First-principles data

[HSE06@PBE] Ga2Al4P5As in Cm: theoretical VBM–CBM gap = 2.1 eV